LDA gives the (001) surface plane of reidite (zirconium orthosilicate) (8.0 Å film) a calculated smallest direct gap of 4.083 eV.